First-principles data

According to rev-vdW-DF2, the transition state for F diffusion into Si-terminated TaSi$_2$(10$\bar{1}$2) (F coverage 9.8 nm⁻² (10 per cell), least strongly bound atom between its lowest-energy surface and subsurface (depth ≤ 2.15 Å) sites, others stay on the surface) (remark: the layer reconstructs the surface, and other reconstructions may be lower; the saddle leads to a state with another adatom moved) has a F vibrational frequency (lower of two transverse modes, frozen lattice) of 229 cm-1 and a frequency ν of the stiffer of the two F vibrations perpendicular to the diffusion path, host held fixed of 533 cm-1.
At the rev-vdW-DF2 level, interstitially dissolved fluorine just under the stepped (211) face of iridium (9.6 F/nm² adlayer (7 per cell), weakest-bound atom placed in its most stable position 2.15 to 4.3 Å beneath the surface, all others adsorbed) shows a frozen-host frequency of the lowest-lying of the three vibrational modes of the fluorine atom of 407 cm-1, a median of the three fluorine vibration frequencies in the rigid-lattice approximation of 425 cm-1 and a ν$_{max}$(F) (highest of 3 modes, fixed host) of 454 cm-1.